Computed values

crystal	symmetry	system	theory	remark	result	experimental value
LuB2C	No. 55	N at the C position, 1 out of 8	r2SCAN	-	substitutional energy -0.55 eV	-
Zn8S4Se3Te	Pmm2	neutral Se vacancy (site 2 of 2), 32-atom cell, from the pure elements	LDA	doubtful: it includes the strain energy of another functional's geometry	E_form 3.85 eV	-
Zr2MoB6	No. 191	(10-10) surface, 18.6 Å thick	HSE06	-	work function φ 4.15 eV	-
ScOsGe	No. 189	As at the Ge position (next to 6 Os and 3 Sc), 1 out of 9	HSE06	-	substitutional energy 0.30 eV	-
Ti3CoSi2	No. 58	(0 0 1) surface, 11.2 Å thick	r2SCAN	-	specific surface energy 2.54 J/m^2	-
3R-tungsten(IV) sulfide	-	-	evGW0@r²SCAN	-	calculated band gap 1.48 eV	optical gap 2.07 eV (3R)
Sc2Pt4AlSi3	No. 115	-	optB88-vdW	-	N(E) within ~0.4 eV of E_F 0.533 states/eV per atom	-
Ga3AlP3Sb	No. 38	neutral Al-on-P antisite defect (next to 4 Ga), 32-site supercell, all Δμ = 0 relative to the elemental phases	SG4	doubtful: it includes the strain energy of another functional's geometry	E_form 2.12 eV	-
LiCd2GaSeS3	No. 8	-	PBEsol	-	m_e* 0.19 m₀	-
Ge5Si9C2	No. 6	neutral C vacancy defect (next to 4 Si), 32-site supercell, all Δμ = 0 relative to the elemental phases	PBEsol	doubtful	E_form 0.64 eV	-
Ta2N	P-31m	W substituting for Ta, 1 in 18	r²SCAN+SOC	-	substitutional energy 1.47 eV	-
Zr4ZnIn	No. 12	(1 0 0) surface, 14.6 Å thick	PET-OMAD-S (machine-learned potential)	-	specific surface energy 2.01 J/m^2	-